Calculated properties

We ran LAK on F on O's site in a stack of amorphous SiO2 between TaN(001) electrodes with 4.0 more O per nm² (2.5 Å from the electrode's outer plane at interface 1, at a site bonded to 1 Si + 1 Ta, 8.0×10¹³ per cm²) (remark: one site in one model; not checked against measurements) and found that its defect formation energy for electrons exchanged with the electrode Fermi level, with respect to F2 and O2 molecules is 0.39 eV.
We ran transition-state theory on optB88-vdW//r²SCAN+rVV10 on tricarbonyl(2,3-dimethylbutadiene)ruthenium adsorbed on a full inhibitor layer of 3-hexyne (bound by hexyne → C6H9* + ½ H2; 2.7 per nm²) on Cu (111), bare (1.48 nm² cell, gas at 10 Pa) (remark: not checked against measurements; with estimated vibrations) and found that its log10 of the equilibrium fractional coverage by the intact molecule at 250 °C, ignoring reactions is -8.0.
When Sb(In) in ZB InP (charge +2, no free-carrier scattering, 1e20 defects/cm³) is calculated with PBEsol (partly with r²SCAN force constants) + T-matrix and Boltzmann transport (remark: the same calculation in r2SCAN missed its lab check on dopants that give free carriers; the defect's scattering is probably a little low), the κ_L (300 K, defect IFC perturbation only) is 32.7 W/m-K.
We ran HSE06 on C(Al) in alpha-Al2O3 (R-3c) (charge +3, spin 1, about C1 symmetry, nucleus: Al with 6 O at 1.84 to 2.03 Å, 2.0 Å from the atom with the most spin) (remark: the isotropic part lacks core polarization) and found that its isotropic component of the aluminum-27 hyperfine interaction is -10.7 MHz and its axial hyperfine coupling constant b of ²⁷Al with A∥ = a + 2b is -0.42 MHz.
We ran r2SCAN on LuZn12 (I4/mmm) (r2SCAN structure) and found that its v_F (Fermi-surface average) is 11.2 ×10⁵ m/s.
We ran HSE06 (partly with r²SCAN force constants) + T-matrix and Boltzmann transport on Ti(Al) in wurtzite AlN (charge +1, no free-carrier scattering, 1e20 defects/cm³) (remark: the same calculation in r2SCAN missed its lab check on dopants that give free carriers) and found that its average phonon-defect scattering rate at 2 THz due to the mass difference only is 0.075 ns⁻¹, its average phonon-defect scattering rate at 3 THz due to the mass difference only is 0.44 ns⁻¹, its average phonon-defect scattering rate at 4 THz due to the mass difference only is 1.7 ns⁻¹, its average phonon-defect scattering rate at 6 THz due to the mass difference only is 22 ns⁻¹, its average phonon-defect scattering rate at 8 THz due to the mass difference only is 41 ns⁻¹ and its average phonon-defect scattering rate at 12 THz due to the mass difference only is 32 ns⁻¹.
When the reaction CH3* → CH2* + H* on Hf/N-terminated HfN(100) is calculated with RPBE//rev-vdW-DF2 (remark: the program warned about an electronic state), the activation energy (E_a) relative to the adsorbed reactant state is 1.69 eV.
We ran CCSD(T)//ωB97X-D3(BJ) on the gas-phase ion-pair formation e⁻ + CH2NHMe → MeN=CH2⁺ + H⁻ + e⁻ (parent molecule: methylaminomethyl radical) (remark: not checked against measurements) and found that its reaction threshold energy from thermochemistry at 0 K is 9.81 eV.
When Mn on Ru's site at the I1 stacking fault on (0001) in Ru (P6_3/mmc) is calculated with r2SCAN, the Q_Bader(Mn), site nearest the fault plane is 0.71 e, the d_min(Mn–X) at the site nearest the fault plane, X = any neighboring atom is 2.667 angstrom, the Bader charge of Mn far from the fault is 0.69 e, the nearest-neighbor distance of Mn far from the fault is 2.637 angstrom and the V_rel (far from the fault) is -0.4 Å3.
We ran r²SCAN + one-dimensional multiphonon theory with HSE06 coupling on Ta(i) in diamond cubic Si (Fd-3m) (net spin 2 μB at charge +1 and 1 μB at charge 0) (remark: the spin is unsure; from an extrapolated curve; other routes probably dominate; such values missed their lab check badly, and real capture can be far faster) and found that its direct MPE electron capture cross section at 300 K (initial charge +1) is 3.8e-18 cm² and its direct NMP hole capture cross section, 300 K, charge state 0 is 1.3e-18 cm².
We ran HSE06 on a vacancy of Ge in rutile GeO2 (P42/mnm) (charge -3, spin 1/2, about C1 symmetry, nucleus: Ge with 6 O at 1.76 to 1.98 Å, 4.33 Å from the atom with the most spin) (remark: the isotropic part lacks core polarization) and found that its ⁷³Ge A-tensor principal component with the smallest absolute value is 1.18 MHz, its intermediate-magnitude principal value of the ⁷³Ge hyperfine tensor is 1.19 MHz and its principal ⁷³Ge HFCC of greatest magnitude is 1.21 MHz.
When a free-standing 3.07 nm thick (111) film of Al3Sc (Pm-3m) (13 atomic layers, with 3.5 H atoms/nm² adsorbed in an ordered layer on the top face, 300 K, current along [10-1], by projection on atomic spheres) is calculated with r2SCAN, the proportion of the total ballistic conductance G_bal on the Al and Sc atoms of plane 12 from the top is 8.1 % and the proportion of the total ballistic conductance G_bal on the Al and Sc atoms of plane 13 from the top is 8.6 %.
We ran PBEsol on polar o-HfO2 with 6.25% of the cations replaced by Gd and 1.56% of the O sites left vacant as compensation ((111) film at 0% biaxial strain, one quasi-random Hf30Gd2O63 cell, single domain, axis 1 the long one and 3 along the polarization as counted from fluorite) (remark: not checked against measurements) and found that its C11 is 367 GPa, its C22 is 377 GPa, its C33 is 373 GPa, its C23 is 126 GPa, its C13 is 116 GPa and its C12 is 147 GPa.
We ran B2GP-PLYP-D3(BJ)//ωB97X-D3(BJ) on gaseous Hf(NMe2)(OMe) (name: (dimethylamido)(methoxo)hafnium) (remark: not checked against measurements) and found that its ionization energy without geometry relaxation is 6.18 eV and its adiabatic ionization potential is 5.85 eV.
We ran CCSD(T)//ωB97X-D3(BJ) on gaseous SnCl(OEt) (name: chloro(ethoxo)tin) (remark: not checked against measurements) and found that its ionization energy without geometry relaxation is 10.00 eV, its adiabatic ionization potential is 9.38 eV, its vertical electron affinity is 0.82 eV, its EA_adiab is 1.05 eV and its negative-ion vertical detachment energy is 1.24 eV.
When bis(tert-butylimido)bis(dimethylamido)molybdenum adsorbed on methylated amorphous SiO2 with 2.8 Si-CH3/nm² and 1.4 OH/nm² (model of SiOCH) (1.45 nm² cell) is calculated with HSE06-D3(BJ)//r²SCAN+rVV10 (remark: not checked against measurements; one patch of a glass that a learned potential made; the slab may have a lower form), the molecular adsorption energy (negative if bound) is -1.15 eV.
When a free-standing (001) film of 2 cation layers cut from monoclinic (P21/c) Hf0.5Zr0.5O2 (Hf and Zr in alternate planes, with 2 H2O taken up on each face per 27 Å² cell) is calculated with r²SCAN+rVV10 (remark: not checked against measurements; sensitive to the arrangement of H; the k-mesh can miss a band edge), the ionization energy of the surface with the higher vacuum level is 6.57 eV, the ionisation potential referenced to the lower of the two faces' vacuum levels is 6.32 eV, the electron affinity (EA) at the higher-vacuum-level face is 2.02 eV, the E_EA on the low-vacuum-level side of the slab is 1.78 eV and the calculated energy band gap (counting any surface states) is 4.55 eV.
When Si in the symmetric tilt Σ3(111)/[1-10] GB of fcc Rh (one solute atom per 0.75 nm²) is calculated with r2SCAN (remark: only its sign was checked against measurements; the host has moments that may be an artifact), the change in ideal work of separation per segregant atom, Rice-Wang thermodynamic model, segregant at its most favourable site on either fracture surface (negative if embrittling) is -0.48 eV and the ΔW_sep per unit area with the solute on its preferred fracture surface, at the most stable site is -0.10 J m-2.
We ran transition-state theory on rev-vdW-DF2//r²SCAN+rVV10 on 1-hexene adsorbed on W (110), bare (1.13 nm² cell, gas at 10 Pa) (remark: this method missed its lab check on desorption) and found that its log10 of the equilibrium fractional coverage by the intact molecule at 250 °C, ignoring reactions is 0.0.
When an O atom (neighbours In at 2.09 Å (which has 5 O), In at 2.19 Å (6 O), In at 2.37 Å (6 O), In at 2.45 Å (6 O)) in amorphous In-Ga-Zn oxide (In:Ga:Zn = 5:1:6) (defect-free, quenched sample 3, 1 eV broadening, energy scale calibrated to ZnO's measured peak) is calculated with r²SCAN with a full core hole (remark: such values missed their lab check; a learned potential made the glass), the O K-edge XANES onset energy at σ = 0.25 Mb is 531.11 eV, the O K-edge absorption centroid position in the 528–548 eV window is 537.90 eV, the X-ray absorption peak energy E_p (O K edge, 1st of 2 peaks) is 532.5 eV and the energy of the 2nd of 2 peaks in the O K-edge XANES is 537.9 eV.
We ran ωB97M-V//ωB97X-D3(BJ) on the gas-phase reaction between RhCl(CO)2 and SiF2 yielding the insertion product Rh(SiClF2)(CO)2 (remark: this method missed its lab check on activation energies) and found that its enthalpy of the singlet transition state for step 2 of 2 relative to the separated reactants at 298 K is -172.3 kJ/mol.
When Zn substituting for one Ir atom 4.6 Å beneath the stepped Ir(211) surface is calculated with r²SCAN+rVV10 on rescaled rev-vdW-DF2 geometries (remark: the same calculation in rev-vdW-DF2 missed its lab check on pure metals), the E_sub (Zn replacing Ir, solid Zn and Ir as references) is -0.04 eV.
When the etch step *SnF + *O + HF(g) + HF(g) → *SnF-F + *O-H + HF(g) (HF splitting its H-F bond over SnF and O, with a second HF as the proton's relay) on fluorinated rutile SnO2(110), with 4.7 terminal F and 4.7 bridging F per nm² (1.29 nm² cell) is calculated with r²SCAN+rVV10 (remark: sensitive to the slab's thickness; the saddle covers only a later part of the step), the Sn-F distance at the transition state (a bond that the reaction forms) is 2.02 Å, the F-H distance at the transition state (a bond that the reaction forms) is 1.07 Å, the O-H distance at the transition state (a bond that the reaction forms) is 1.29 Å, the F-H distance at the transition state (a bond that the reaction breaks, shorter of two) is 1.11 Å, the F-H distance at the transition state (a bond that the reaction breaks, longer of two) is 1.24 Å and the TS imag. freq. (lower limit) is 588 cm-1.
When polar o-HfO2 with 3.12% of the cations replaced by Ca and 1.56% of the O sites left vacant as compensation ((001) film at 0% biaxial strain, one quasi-random Hf31CaO63 cell, uniform polarization reversal with oxygen crossing the cation planes, through Pbcm) is calculated with r²SCAN+rVV10, the transition-state cell volume normalised by the number of cation sites is 32.52 Å3 and the calculated energy band gap (at the transition state) is 3.80 eV.
When the gas-phase reaction Ti(NMe2)4(CO) → Ti(NMe2)4 + CO is calculated with CCSD(T)//PBE0-D3(BJ) (remark: not checked against measurements; a ligand is only loosely held), the BDE at 298 K is 8.3 kJ/mol.
We ran ωB97M-V//ωB97X-D3(BJ) on the dissociation of gaseous CF3OCHF2⁺ into CF3OCF2 and H⁺ (parent molecule: difluoromethyl trifluoromethyl ether) (remark: not checked against measurements; the ion is at best metastable) and found that its ΔE of dissociation at 0 K is 5.34 eV.
We ran scalar-relativistic Hartree-Fock on an isolated neutral Mg–Pb atom pair (lowest electronic state found, head-on collision, by centre-of-mass energy) (remark: not checked against measurements) and found that its turning-point distance for a collision energy of 300 eV is 0.814 angstrom, its turning-point distance for a collision energy of 1000 eV is 0.567 angstrom and its turning-point distance for a collision energy of 3000 eV is 0.3922 angstrom.
When a C atom (bonded to H and 2 C; C-C 1.35 to 1.50 Å) of gaseous 1-ethylcyclopentadiene (EtCpH) (isolated molecule) is calculated with HSE06 ΔSCF on r²SCAN+rVV10 geometries, the binding energy E_b of the carbon 1s level with respect to the vacuum level on a scale anchored to one measured peak is 289.73 eV and the XPS chemical shift of C 1s vs. C bonded to 4 H in CH4(g) is -1.11 eV.
When the twin lamella three spacings thick on (111) in BeSe (F-43m) (both faces together) is calculated with r2SCAN, the dilatation normal to the fault plane is 0.034 angstrom and the change in electron potential energy across the fault in the direction of the cation face is -0.011 eV.
We ran r²SCAN on r²SCAN+rVV10 geometries on a free-standing (0001) film of 6 cation layers cut from wurtzite (P63mc) ZnO (bare, faces named by its polarization as cut) (remark: not checked against measurements; the film left that phase as it relaxed, and what it became depends on the search) and found that its slab energy in excess of the bulk crystal divided by the total area of both surfaces is 1.732 J m-2, its total energy minus that of bulk wurtzite (B4, P63mc) is 325.8 meV per cation and its electron potential energy in vacuum outside the positive polar surface minus that outside the negative one is 0.00 eV.
When a free-standing 1.66 nm diameter [110] nanowire of NiSi2 (Fm-3m) (63 atoms per repeat, as Ni21Si42) is calculated with RPBE on rescaled r²SCAN geometries (remark: not checked against measurements), the energy per atom relative to the bulk crystal at 0 K is 0.234 eV/atom and the excess energy per unit nominal surface area at 0 K is 1.15 J m-2.
We ran r²SCAN+rVV10 on one H2O molecule in fluorosilicate glass (SiOF) with 7% F (modelled as Si36F8O68) (at one cell's bottleneck, in a ring of 8 Si and 8 O atoms, centred 1.72 Å from the nearest atom of the undisturbed glass, closest contact H to F 1.91 Å) (remark: not checked against measurements; the glass is a bond-switching model) and found that its energy barrier for permeation from the gas phase to the highest saddle point on the most favourable path through the glass is 0.10 eV, its activation energy for diffusion, from the most stable site to the top of the easiest path through the glass is 0.67 eV and its ZPE correction to the permeation barrier is 0.11 eV.